First-principles data

| compound | symmetry | case | functional | remark | result |
|---|---|---|---|---|---|
| rhodium aluminide | Pm-3m | niobium-for-aluminum substitution (Nb_{Al}), rich limits set by the pure elements or spontaneous vacancies, ignoring other compounds | DFT (r2SCAN) | not checked against measurements | solution energy (Rh-rich, Nb from bulk Nb) 0.10 eV; solution energy (Al-rich, Nb from bulk Nb) 1.88 eV |
| Ta4N5 | I4/m | O bound to the N vacancy, the lowest of the inequivalent N sites, O next to 5 Ta and 1 N, including the vacancy's formation, O taken from O2 gas, removed N referred to the pure element | PBEsol on rescaled r2SCAN geometries | not checked against measurements | solution energy (without zero-point energy) -1.18 eV; solution energy (with zero-point energy from r2SCAN) -1.16 eV |
| AuAl2 | Fm-3m | Fe on Au's site, rich limits set by the pure elements or spontaneous vacancies, ignoring other compounds | RPBE on r2SCAN geometries | not checked against measurements | solution energy (Au-rich, Fe from bulk Fe) 1.05 eV; solution energy (Al-rich, Fe from bulk Fe) -0.20 eV |
| an extra Ni atom in amorphous MgSiO3 | - | charge -1, Fermi level at mid-gap, mean over cells' lowest sites | r2SCAN+rVV10 on r2SCAN geometries | not checked against measurements; a learned potential made the glass | solution energy (against bulk Ni) 3.35 eV; solution energy (against a free Ni atom) -1.49 eV |
| TiAlN2 | I4_1/amd | iodine interstitial (I_{i}), most stable site, I taken from I2 gas | r2SCAN+rVV10 on rescaled r2SCAN geometries | not checked against measurements; the small cell strains the interstitial, raising its energy | solution energy (without zero-point energy) 14.44 eV; solution energy (with zero-point energy from r2SCAN) 14.48 eV |
| excess Ag atom in non-crystalline La2Si2O7 | - | charge 0, mean over cells' lowest sites | r2SCAN+rVV10 on r2SCAN geometries | not checked against measurements; a learned potential made the glass; the glass settled further in some cells | solution energy (against bulk Ag) 2.30 eV; solution energy (against a free Ag atom) -0.87 eV |
| an extra Mo atom in amorphous SiO2 of low density | - | charge +1, Fermi level at mid-gap, mean over cells' lowest sites | PBEsol on r2SCAN geometries | not checked against measurements; the glass is a bond-switching model | solution energy (against bulk Mo) 5.60 eV; solution energy (against a free Mo atom) -1.51 eV |
| Ti2CN | I4_1/amd | palladium interstitial (Pd_{i}), an ordered alloy | PBEsol on r2SCAN geometries | not checked against measurements; it pushes an atom of N off its site | solution energy (against bulk Pd) 7.66 eV |
| titanium monosilicide | Pnma | Br bound to the Ti vacancy, Br next to 4 Si and 4 Ti, host Si displaced off the lattice sites, including the vacancy's formation, Br taken from HBr with release of H2, removed Ti referred to the pure element | r2SCAN+rVV10 on rescaled r2SCAN geometries | not checked against measurements | solution energy (without zero-point energy) 5.64 eV; solution energy (with zero-point energy from r2SCAN) 5.65 eV |
| dititanium nitride | P4_2/mnm | He bound to the Ti vacancy, He next to 3 N, including the vacancy's formation, He taken from He gas, removed Ti referred to the pure element | PBEsol on rescaled r2SCAN geometries | not checked against measurements | solution energy (without zero-point energy) 5.23 eV; solution energy (with zero-point energy from r2SCAN) 5.32 eV |
| an extra Ru atom in amorphous TeO2 | - | charge +3, Fermi level at mid-gap, mean over cells' lowest sites | r2SCAN+rVV10 on r2SCAN geometries | not checked against measurements; a learned potential made the glass | solution energy (against bulk Ru) 1.48 eV; solution energy (against a free Ru atom) -5.19 eV |
| tungsten disilicide | I4/mmm | Cl bound to the Si vacancy, Cl next to 5 W and 5 Si, including the vacancy's formation, Cl taken from HCl with release of H2, removed Si referred to the pure element | DFT (r2SCAN) | not checked against measurements; vacancy energies converge slowly with the cell's size in this crystal | solution energy (without zero-point energy) 5.12 eV; solution energy (with zero-point energy) 5.12 eV |
| niobium nitride | P-6m2 | sodium interstitial (Na_{i}) | PBEsol on r2SCAN geometries | not checked against measurements; a structure wasn't relaxed in its final electronic state | solution energy (against bulk Na) 10.06 eV |
| titanium silicon carbide | P6_3/mmc | magnesium interstitial (Mg_{i}) | DFT (r2SCAN) | not checked against measurements; a lower, disordered structure isn't counted; it pushes an atom of Si off its site | solution energy (against bulk Mg) 2.44 eV |
| tungsten mononitride | Pm-3m | boron interstitial (B_{i}), most stable site, B next to 6 W, B taken from B2H6 with release of H2 | r2SCAN+rVV10 on rescaled r2SCAN geometries | not checked against measurements | solution energy (without zero-point energy) -0.25 eV; solution energy (with zero-point energy from r2SCAN) -0.55 eV |
| one Co interstitial in phosphorus-doped silica glass with one P per eight Si | - | charge 0, mean over cells' lowest sites | PBEsol on r2SCAN geometries | not checked against measurements; the glass is a bond-switching model | solution energy (against bulk Co) 3.45 eV; solution energy (against a free Co atom) -2.37 eV |
| titanium carbide | Fm-3m | P bound to the Ti vacancy, P next to 4 C, host C displaced off the lattice sites, including the vacancy's formation, P taken from PH3 with release of H2, removed Ti referred to the pure element | r2SCAN+rVV10 on rescaled r2SCAN geometries | not checked against measurements | solution energy (without zero-point energy) 5.07 eV; solution energy (with zero-point energy from r2SCAN) 4.92 eV |
| a-SiO2 (1 OH : 6 Si) with a single Sn interstitial | - | charge +1, Fermi level at mid-gap, mean over cells' lowest sites | HSE06 on r2SCAN geometries | not checked against measurements; the glass is a bond-switching model | solution energy (against a free Sn atom) -1.45 eV |
| one extra Ag atom in carbon-doped silicon oxide (SiCOH) with a 1:3 methyl-to-Si ratio | - | charge -1, Fermi level at mid-gap, mean over cells' lowest sites | DD-PBE0 on r2SCAN geometries | not checked against measurements; the glass is a bond-switching model | solution energy (against a free Ag atom) 2.70 eV |
| ruthenium monosilicide | Pm-3m | bromine interstitial (Br_{i}), most stable site, Br taken from HBr with release of H2 | PBEsol on rescaled r2SCAN geometries | not checked against measurements; the small cell strains the interstitial, raising its energy | solution energy (without zero-point energy) 10.81 eV; solution energy (with zero-point energy from r2SCAN) 10.83 eV |
| Ta2AlC | P63/mmc | Fe on C's site | RPBE on r2SCAN geometries | not checked against measurements | solution energy (against bulk Fe and diamond) 5.26 eV |
| Nb4N3 | I4/mmm | hafnium-for-niobium substitution (Hf_{Nb}), the lowest of the inequivalent sites, rich limits set by the pure elements or spontaneous vacancies, ignoring other compounds | DFT (r2SCAN) | not checked against measurements | solution energy (Nb-rich, Hf from bulk Hf) -1.24 eV; solution energy (N-rich, Hf from bulk Hf) -2.87 eV |
| excess In atom in non-crystalline TiB2 | - | relaxed from the largest voids, mean over sites | RPBE on r2SCAN geometries | not checked against measurements; a learned potential made the glass; an estimate, as the glass settled further at some sites; the glass settled further at some sites | solution energy (against bulk In) 1.56 eV |
| HfN | Fm-3m | interstitial Br, most stable site, Br takes a site of N and pushes that atom out, Br next to 4 N and 6 Hf, host N displaced off the lattice sites, Br taken from Br2 gas | r2SCAN+rVV10 on rescaled r2SCAN geometries | not checked against measurements; the small cell strains the interstitial, raising its energy | solution energy (without zero-point energy) 9.98 eV; solution energy (with zero-point energy from r2SCAN) 10.02 eV |